Simulation summary

[sX-LDA] ZnCd2HgSe4 (space group Cm): formation energy referenced to the Cm phases of CdHgSe2 and ZnCdSe2 = 6.214 meV per atom